MoTe (P6₃/m) by r2SCAN+rVV10 => net magnetization 0.00 Bohr magnetons per atom
MgHg₂Se₃ (Imm2) by DFT-HSE06 => net magnetization 0.00 Bohr magnetons per atom
SbTeS₂ (P1) by vdW-DF-cx => net magnetization 0.00 Bohr magnetons per atom
Nb₅As₄ (I4/m) by DFT-r2SCAN => net magnetization 0.00 Bohr magnetons per atom
La₃Ga₅ZrO₁₄ (P321) by DFT-HSE06 => net magnetization 0.00 Bohr magnetons per atom
LuBi3O6 (R-3) by r2SCANh => net magnetization 0.00 Bohr magnetons per atom
CaMgPt₂P₂ (Pmc2₁) by DFT-r2SCAN => net magnetization 0.00 Bohr magnetons per atom
SrAuCd (Pnma) by DFT-r2SCAN => net magnetization 0.00 Bohr magnetons per atom
Cu₂BeSiTe₄ (I-4) by r2SCAN+rVV10 => net magnetization 0.00 Bohr magnetons per atom
CaPd₄As₂ (P4₂/mnm) by DFT-r2SCAN => net magnetization 0.00 Bohr magnetons per atom
baddeleyite-type TaON by DFT-PBEsol => net magnetization 0.00 Bohr magnetons per atom
FeSn3 (Cmce) by DFT-r2SCAN => net magnetization 0.56 Bohr magnetons per atom
CaGe(PO4)2 (C2/c) by DFT-r2SCAN => net magnetization 0.00 Bohr magnetons per atom
HgNi2O4 (I41/amd) by r2SCAN+U+rVV10 => net magnetization 0.00 Bohr magnetons per atom
SmBiOS2 (P4/nmm) by r2SCAN+rVV10 (remark: 4f moments left out) => net magnetization 0.00 Bohr magnetons per atom
L11 NiCu by DFT-r2SCAN (remark: the magnetic order is undecided) => net magnetization 0.00 Bohr magnetons per atom